Relaxed structures from a DFT study of Sb on Al's site at the Sb core of the 30° Shockley partial in AlSb (F-43m)

They can include metastable forms and reference structures, such as a clean host or a free molecule. Learned potentials proposed many of the starting structures, and made any amorphous part.

The defect in the dipole's cell (Al287Sb289, charge +2, net moment 1 μB), relaxed in r2SCAN:
576
Lattice="23.3494 -21.4254 1.0394 22.1577 21.4254 -0.9375 0 0 17.4789" pbc="T T T"
Sb 13.619 10.272 -0.398
Al 16.17 11.142 -0.261
Al 31.297 11.135 -0.331
Sb 18.744 6.687 -0.206
Sb 26.315 6.668 -0.176
Al 21.274 7.567 -0.173
Al 28.83 7.553 -0.236
Sb 21.235 10.241 -0.191
Sb 28.793 10.224 -0.243
Al 23.761 11.122 -0.188
Sb 16.186 13.821 -0.236
Sb 23.755 13.798 -0.151
Al 18.726 14.701 -0.161
Al 26.274 14.682 -0.185
Sb 23.881 3.106 -0.084
Al 18.836 4.016 -0.128
Al 26.395 3.997 -0.113
Sb 18.791 17.378 -0.069
Sb 26.293 17.358 -0.102
Al 24.009 0.434 0.047
Al 21.328 18.282 -0.045
Sb 21.497 -0.453 0.069
Al 16.59 0.446 0.065
Sb 14.134 -0.506 0.156
Al 14.148 -3.191 0.308
Al 29.272 -3.118 0.256
Sb 31.909 -7.557 0.42
Sb 34.463 -3.912 0.417
Al 11.684 -6.87 0.501
Al 34.443 -6.615 0.524
Sb 11.71 -4.236 0.509
Sb 9.136 -7.634 0.639
Al 6.639 -3.171 0.773
Al 37.022 -3.07 0.908
Sb 6.688 -0.479 0.944
Al 4.241 0.476 1.038
Sb 44.897 -0.462 1.159
Al 42.397 0.447 1.23
Sb 4.578 3.137 1.308
Sb 37.193 -0.411 1.371
Al 7.132 4.021 1.396
Sb 7.231 6.695 1.472
Al 37.577 4.079 1.613
Sb 37.621 6.739 1.658
Al 9.771 7.564 1.723
Sb 35.073 3.251 1.812
Al 32.589 7.616 1.806
Sb 32.57 10.276 1.831
Al 12.347 11.177 1.768
Sb 14.94 6.696 1.886
Sb 30.098 6.676 1.941
Sb 17.441 10.258 1.939
Sb 10.444 -0.664 2.012
Al 15.13 4.032 2.022
Al 30.165 4.001 2.008
Sb 22.535 6.674 2.021
Al 17.478 7.584 1.968
Al 25.056 7.557 2.009
Sb 25.017 10.23 1.994
Al 19.975 11.136 1.992
Al 27.536 11.112 1.95
Sb 19.981 13.812 2.028
Sb 27.523 13.784 1.983
Al 22.509 14.698 2.044
Sb 32.742 -0.458 2.121
Sb 12.675 3.001 2.087
Sb 20.095 3.115 2.085
Sb 27.659 3.105 2.076
Al 22.616 4.001 2.091
Sb 22.558 17.375 2.135
Al 25.081 18.278 2.111
Sb 25.307 -0.458 2.227
Al 27.819 0.434 2.186
Al 22.911 -17.387 2.347
Sb 17.745 -0.455 2.309
Al 12.873 0.352 2.321
Al 20.252 0.445 2.256
Sb 20.394 -18.298 2.39
Sb 22.988 -14.713 2.435
Al 25.513 -13.819 2.443
Al 22.992 -6.687 2.45
Sb 22.932 -4.014 2.381
Al 17.884 -3.131 2.414
Al 25.454 -3.128 2.385
Al 17.972 -13.805 2.503
Sb 17.978 -11.136 2.534
Sb 25.543 -11.143 2.477
Al 28.073 -10.255 2.524
Al 20.493 -10.247 2.482
Sb 20.472 -7.574 2.469
Sb 28.07 -7.58 2.498
Sb 15.383 -4.04 2.511
Sb 30.564 -4.012 2.482
Al 33.09 -3.08 2.534
Al 15.424 -6.715 2.554
Al 30.602 -6.687 2.581
Al 10.404 -3.287 2.625
Al 35.054 0.713 2.626
Sb 33.165 -11.169 2.685
Al 12.937 -10.291 2.675
Sb 12.922 -7.627 2.711
Sb 35.715 -7.554 2.741
Al 7.878 -6.765 2.84
Sb 7.891 -4.1 2.904
Al 38.265 -6.701 2.979
Al 8.162 0.45 3.001
Sb 38.323 -4.022 3.069
Al 40.884 -3.145 3.163
Sb 3.074 -0.464 3.231
Al 0.581 0.458 3.294
Sb 41.149 -0.475 3.395
Al 38.65 0.398 3.509
Sb 8.519 3.081 3.522
Sb 38.8 3.098 3.75
Sb 11.086 6.613 3.909
Al 36.367 7.609 3.861
Al 11.086 3.914 4.002
Al 33.871 4.176 4.006
Sb 33.831 6.814 3.998
Al 13.621 7.561 4.04
Sb 13.616 10.253 3.975
Al 31.312 11.132 4.037
Al 28.838 7.565 4.13
Sb 28.8 10.236 4.125
Al 16.158 11.141 4.112
Sb 16.174 13.823 4.139
Sb 31.429 3.102 4.181
Sb 18.74 6.681 4.17
Sb 26.324 6.671 4.191
Al 21.27 7.567 4.2
Sb 21.238 10.242 4.179
Al 23.764 11.127 4.183
Sb 23.769 13.805 4.217
Al 18.714 14.7 4.214
Al 26.291 14.694 4.184
Al 31.525 0.406 4.333
Sb 16.33 3.106 4.252
Sb 23.885 3.109 4.286
Al 18.852 4.008 4.272
Al 26.397 3.998 4.255
Sb 18.77 17.377 4.314
Sb 26.343 17.375 4.263
Al 21.305 18.279 4.331
Sb 21.544 -0.454 4.429
Sb 29.023 -0.462 4.416
Al 24.049 0.438 4.404
Sb 24.152 -18.29 4.529
Al 26.684 -17.382 4.545
Al 16.438 0.435 4.472
Al 19.14 -17.397 4.589
Sb 26.777 -14.707 4.628
Al 21.728 -13.819 4.628
Sb 24.258 -7.577 4.643
Sb 19.155 -4.02 4.595
Sb 26.731 -4.021 4.592
Al 21.666 -3.126 4.559
Al 29.258 -3.124 4.633
Sb 13.921 -0.515 4.627
Sb 19.212 -14.719 4.672
Al 29.315 -13.818 4.697
Sb 21.749 -11.143 4.665
Sb 29.357 -11.138 4.719
Al 16.721 -10.258 4.731
Al 24.272 -10.252 4.659
Sb 16.7 -7.588 4.725
Al 19.211 -6.693 4.657
Al 26.786 -6.695 4.67
Al 14.116 -3.179 4.704
Sb 14.215 -11.161 4.828
Al 31.895 -10.247 4.85
Sb 31.915 -7.555 4.788
Sb 34.482 -3.909 4.781
Al 11.627 -6.703 4.879
Al 34.45 -6.613 4.891
Sb 11.595 -4.004 4.897
Sb 9.132 -7.625 5.011
Al 6.71 -3.162 5.131
Sb 6.974 -0.476 5.237
Al 35.113 0.713 5.24
Al 37.062 -3.103 5.257
Al 4.444 0.454 5.365
Sb 44.815 -0.463 5.554
Al 42.317 0.45 5.636
Sb 37.429 -0.479 5.719
Sb 4.643 3.127 5.657
Al 7.2 4.008 5.709
Sb 7.249 6.688 5.833
Al 37.601 4.082 5.949
Sb 37.629 6.741 6.027
Sb 35.115 3.228 6.137
Al 9.793 7.553 6.054
Al 12.344 11.178 6.132
Al 32.583 7.624 6.21
Sb 32.569 10.281 6.215
Sb 12.416 3.04 6.261
Al 30.154 4.006 6.347
Sb 14.907 6.666 6.25
Sb 30.092 6.68 6.31
Al 17.449 7.563 6.335
Sb 17.431 10.241 6.304
Al 27.535 11.107 6.321
Sb 27.651 3.106 6.447
Al 14.961 3.986 6.362
Sb 22.538 6.674 6.391
Al 25.059 7.556 6.376
Sb 25.017 10.229 6.364
Al 19.967 11.126 6.36
Sb 19.982 13.803 6.392
Sb 27.517 13.777 6.358
Al 22.51 14.696 6.408
Sb 32.962 -0.397 6.477
Sb 20.114 3.113 6.471
Al 22.63 4.002 6.468
Sb 22.567 17.373 6.492
Al 25.09 18.284 6.461
Sb 17.779 -0.462 6.622
Sb 25.275 -0.462 6.619
Al 20.278 0.443 6.595
Al 27.776 0.434 6.588
Al 22.897 -17.385 6.721
Sb 20.377 -18.297 6.764
Sb 22.984 -14.71 6.805
Al 25.509 -13.809 6.811
Sb 25.545 -11.135 6.845
Sb 20.469 -7.573 6.846
Al 22.988 -6.688 6.824
Sb 22.927 -4.015 6.759
Sb 30.59 -3.989 6.845
Al 17.89 -3.135 6.773
Al 25.448 -3.13 6.758
Al 12.671 0.416 6.834
Al 17.976 -13.801 6.87
Sb 17.978 -11.132 6.91
Al 20.493 -10.245 6.855
Al 28.077 -10.247 6.893
Sb 28.081 -7.569 6.866
Al 15.432 -6.727 6.917
Al 30.615 -6.671 6.947
Sb 15.394 -4.056 6.868
Al 33.122 -3.046 6.891
Al 12.937 -10.296 7.012
Sb 12.927 -7.635 7.008
Sb 33.169 -11.179 7.051
Sb 35.711 -7.553 7.113
Al 7.87 -6.773 7.217
Al 10.376 -3.288 7.198
Sb 7.865 -4.111 7.306
Al 38.257 -6.697 7.36
Sb 38.303 -4.016 7.467
Al 40.861 -3.135 7.545
Sb 3.12 -0.455 7.516
Al 8.004 0.483 7.549
Al 0.622 0.46 7.606
Sb 10.369 -0.669 7.816
Sb 41.052 -0.458 7.817
Sb 8.462 3.115 7.923
Al 38.544 0.472 7.968
Sb 38.777 3.146 8.133
Al 36.364 7.615 8.229
Al 11.049 3.929 8.348
Sb 11.067 6.627 8.278
Sb 13.613 10.252 8.34
Al 33.871 4.054 8.351
Sb 33.856 6.725 8.358
Al 13.606 7.561 8.401
Al 31.297 11.133 8.409
Sb 31.396 3.131 8.54
Sb 18.736 6.686 8.534
Al 28.831 7.552 8.504
Sb 21.233 10.239 8.548
Sb 28.793 10.223 8.497
Al 16.157 11.133 8.477
Sb 16.182 13.814 8.503
Al 31.61 0.469 8.62
Sb 16.283 3.114 8.575
Al 18.81 4.015 8.62
Al 26.398 3.996 8.631
Sb 26.316 6.668 8.564
Al 21.267 7.565 8.567
Al 23.758 11.122 8.552
Sb 23.755 13.798 8.588
Al 18.721 14.697 8.578
Al 26.274 14.684 8.554
Sb 26.296 17.36 8.634
Sb 29.102 -0.451 8.75
Sb 23.885 3.105 8.666
Sb 18.788 17.375 8.67
Al 21.325 18.28 8.692
Sb 21.499 -0.454 8.816
Al 24.011 0.433 8.79
Al 16.579 0.455 8.807
Sb 24.17 -18.289 8.881
Al 26.706 -17.384 8.881
Al 21.653 -3.126 8.933
Sb 14.123 -0.491 8.903
Al 19.133 -17.391 8.963
Sb 19.21 -14.715 9.043
Sb 26.78 -14.709 8.985
Al 21.727 -13.816 8.997
Sb 21.752 -11.141 9.033
Al 24.274 -10.248 9.028
Sb 24.265 -7.574 9.011
Al 19.198 -6.69 9.032
Al 26.793 -6.687 9.035
Sb 19.139 -4.015 8.973
Sb 26.743 -4.012 8.957
Al 29.272 -3.117 8.994
Al 29.319 -13.827 9.05
Sb 29.357 -11.145 9.084
Al 16.709 -10.258 9.106
Sb 16.685 -7.586 9.106
Al 14.144 -3.176 9.055
Sb 14.193 -11.14 9.2
Al 31.894 -10.251 9.207
Sb 31.91 -7.558 9.157
Al 11.687 -6.874 9.242
Sb 34.463 -3.912 9.156
Al 34.442 -6.614 9.262
Sb 11.713 -4.243 9.252
Sb 9.138 -7.638 9.377
Al 6.641 -3.158 9.502
Al 37.021 -3.07 9.647
Sb 6.689 -0.462 9.655
Al 4.24 0.484 9.769
Sb 44.893 -0.464 9.893
Al 42.393 0.447 9.966
Sb 4.594 3.142 10.035
Sb 37.193 -0.411 10.112
Al 7.157 4.022 10.085
Sb 7.229 6.698 10.212
Al 37.576 4.079 10.352
Sb 37.621 6.739 10.398
Al 9.776 7.562 10.412
Al 32.59 7.617 10.546
Al 12.342 11.177 10.496
Sb 12.438 3.072 10.595
Sb 35.073 3.251 10.552
Sb 14.915 6.685 10.608
Sb 32.571 10.277 10.571
Sb 10.431 -0.676 10.739
Al 14.969 4.01 10.716
Al 30.168 4.001 10.75
Sb 30.099 6.676 10.681
Al 17.455 7.572 10.703
Al 25.054 7.555 10.748
Sb 17.432 10.248 10.675
Sb 25.015 10.228 10.733
Al 19.967 11.13 10.73
Al 27.534 11.11 10.689
Sb 27.521 13.781 10.721
Sb 20.079 3.115 10.827
Sb 27.664 3.105 10.818
Al 22.605 4 10.833
Sb 22.532 6.672 10.76
Sb 19.977 13.807 10.766
Al 22.505 14.695 10.782
Al 25.077 18.275 10.843
Sb 32.743 -0.457 10.861
Al 27.821 0.433 10.927
Sb 22.554 17.372 10.872
Sb 25.31 -0.46 10.968
Al 12.812 0.443 11.011
Al 20.244 0.446 10.998
Sb 20.388 -18.299 11.122
Al 22.901 -17.385 11.071
Sb 22.935 -4.015 11.122
Al 25.456 -3.13 11.125
Sb 17.734 -0.448 11.051
Sb 22.985 -14.712 11.17
Al 17.972 -13.807 11.243
Al 25.51 -13.815 11.172
Sb 25.542 -11.14 11.213
Al 20.494 -10.248 11.222
Sb 20.474 -7.575 11.21
Sb 28.07 -7.575 11.234
Al 22.993 -6.688 11.19
Sb 30.565 -4.009 11.22
Al 17.88 -3.123 11.157
Sb 17.98 -11.138 11.276
Al 28.071 -10.25 11.254
Al 15.421 -6.706 11.299
Al 30.602 -6.684 11.314
Sb 15.377 -4.027 11.257
Al 33.091 -3.079 11.273
Sb 33.163 -11.171 11.42
Al 12.937 -10.291 11.417
Al 10.397 -3.292 11.361
Al 35.054 0.713 11.366
Sb 12.922 -7.627 11.454
Sb 35.715 -7.554 11.479
Al 7.874 -6.768 11.575
Sb 7.884 -4.104 11.633
Al 38.264 -6.701 11.717
Al 8.15 0.445 11.722
Sb 38.323 -4.022 11.808
Al 40.884 -3.145 11.901
Sb 3.066 -0.467 11.957
Al 0.574 0.456 12.027
Sb 41.15 -0.476 12.134
Al 38.651 0.398 12.249
Sb 8.471 3.081 12.255
Sb 38.8 3.098 12.489
Sb 11.074 6.634 12.628
Al 36.368 7.609 12.602
Al 11.023 3.943 12.664
Al 33.873 4.176 12.747
Sb 33.832 6.814 12.739
Sb 13.613 10.255 12.708
Al 13.615 7.566 12.761
Al 16.156 11.14 12.848
Al 31.312 11.136 12.776
Sb 16.249 3.114 12.946
Sb 31.432 3.102 12.922
Sb 18.732 6.678 12.901
Sb 26.325 6.671 12.93
Al 21.264 7.561 12.937
Al 28.838 7.566 12.869
Sb 21.233 10.237 12.916
Sb 28.8 10.238 12.864
Al 23.759 11.123 12.921
Sb 16.173 13.823 12.877
Al 26.285 14.687 12.922
Sb 23.885 3.108 13.022
Al 18.796 4.004 12.994
Al 26.397 3.997 12.993
Sb 23.764 13.8 12.955
Al 18.714 14.699 12.953
Sb 26.33 17.367 12.999
Al 24.048 0.437 13.143
Al 31.526 0.406 13.073
Sb 18.77 17.377 13.053
Al 21.305 18.279 13.07
Al 26.653 -17.375 13.242
Sb 21.543 -0.455 13.167
Sb 29.025 -0.463 13.156
Al 16.413 0.448 13.205
Sb 24.131 -18.291 13.253
Al 19.141 -17.399 13.327
Sb 19.155 -4.02 13.333
Sb 26.733 -4.022 13.332
Al 21.666 -3.126 13.298
Sb 13.875 -0.457 13.326
Sb 19.213 -14.721 13.412
Sb 26.765 -14.703 13.361
Al 21.729 -13.82 13.366
Al 29.297 -13.801 13.412
Sb 21.75 -11.144 13.404
Al 24.273 -10.253 13.397
Sb 24.259 -7.578 13.383
Al 19.212 -6.693 13.396
Al 26.787 -6.695 13.408
Al 14.095 -3.139 13.431
Al 29.259 -3.124 13.372
Sb 29.349 -11.125 13.452
Al 16.722 -10.258 13.47
Sb 16.701 -7.588 13.463
Sb 31.913 -7.546 13.524
Sb 34.483 -3.907 13.52
Sb 14.216 -11.161 13.569
Al 31.888 -10.234 13.569
Al 11.626 -6.697 13.62
Al 34.45 -6.611 13.627
Sb 11.587 -3.996 13.637
Sb 9.131 -7.62 13.748
Al 6.697 -3.183 13.859
Sb 6.948 -0.501 13.945
Al 37.064 -3.102 13.996
Al 35.114 0.713 13.98
Al 4.424 0.444 14.095
Sb 44.817 -0.463 14.293
Al 7.078 4.042 14.345
Al 42.318 0.449 14.376
Sb 4.561 3.123 14.372
Sb 37.431 -0.478 14.46
Sb 7.216 6.708 14.558
Al 37.604 4.081 14.69
Al 9.751 7.59 14.723
Sb 37.631 6.74 14.767
Sb 12.417 3.037 14.931
Sb 35.117 3.229 14.877
Al 32.583 7.626 14.949
Al 12.347 11.182 14.864
Sb 14.916 6.679 14.974
Sb 30.092 6.681 15.049
Sb 17.432 10.244 15.042
Sb 32.568 10.284 14.954
Al 14.982 4.008 15.116
Al 30.155 4.006 15.086
Sb 22.537 6.673 15.127
Al 17.464 7.567 15.072
Al 25.058 7.556 15.114
Sb 25.016 10.228 15.102
Al 19.969 11.127 15.098
Al 27.535 11.108 15.06
Sb 19.982 13.804 15.131
Sb 27.517 13.779 15.097
Al 22.51 14.695 15.147
Sb 32.963 -0.397 15.218
Sb 20.098 3.114 15.184
Sb 27.651 3.106 15.185
Al 22.619 4.001 15.196
Sb 22.566 17.373 15.232
Al 25.089 18.28 15.202
Sb 17.769 -0.458 15.347
Al 20.271 0.445 15.327
Al 27.776 0.433 15.327
Sb 25.276 -0.463 15.357
Sb 20.377 -18.298 15.503
Al 22.896 -17.386 15.458
Sb 22.982 -14.711 15.545
Al 25.505 -13.809 15.549
Sb 22.928 -4.017 15.497
Al 17.886 -3.132 15.507
Al 25.449 -3.132 15.498
Al 17.979 -13.803 15.61
Sb 17.98 -11.134 15.648
Sb 25.544 -11.135 15.586
Al 20.495 -10.247 15.595
Al 28.075 -10.245 15.632
Sb 20.471 -7.575 15.585
Sb 28.08 -7.568 15.607
Al 15.429 -6.719 15.648
Al 22.99 -6.69 15.563
Sb 15.385 -4.044 15.587
Sb 30.591 -3.989 15.586
Al 33.122 -3.046 15.631
Al 12.662 0.405 15.586
Sb 12.925 -7.632 15.747
Al 30.615 -6.67 15.686
Sb 33.159 -11.15 15.784
Al 12.937 -10.294 15.751
Sb 35.711 -7.55 15.852
Al 10.369 -3.274 15.937
Al 7.87 -6.77 15.956
Sb 7.86 -4.106 16.045
Al 38.259 -6.696 16.099
Sb 38.304 -4.015 16.207
Al 40.863 -3.135 16.285
Sb 3.121 -0.459 16.26
Al 7.947 0.414 16.267
Al 0.622 0.458 16.348
Sb 10.355 -0.647 16.572
Sb 41.055 -0.458 16.558
Sb 8.172 3.073 16.578
Al 38.547 0.472 16.708
Sb 38.782 3.145 16.875
Sb 11.078 6.807 16.983
Al 36.364 7.615 16.968
Al 33.87 4.054 17.09
Sb 33.856 6.725 17.096
Al 13.68 7.586 17.143
Sb 10.962 3.919 17.21
Sb 16.313 3.108 17.308
Sb 31.395 3.131 17.279
Al 31.609 0.469 17.359
Sb 29.101 -0.452 17.49
Sb 24.16 -18.291 17.625
Al 26.691 -17.382 17.63
Al 19.139 -17.392 17.707
Sb 26.774 -14.709 17.728
Al 21.729 -13.818 17.74
Sb 19.137 -4.016 17.705
Sb 26.743 -4.014 17.698
Al 21.652 -3.125 17.669
Sb 19.212 -14.716 17.785
Al 29.309 -13.823 17.794
Sb 21.754 -11.142 17.774
Sb 29.353 -11.143 17.827
Al 16.709 -10.258 17.84
Al 24.276 -10.25 17.77
Sb 16.684 -7.585 17.836
Sb 24.266 -7.575 17.752
Al 19.198 -6.691 17.767
Al 26.793 -6.688 17.777
Sb 14.193 -11.141 17.938
Al 31.888 -10.248 17.953
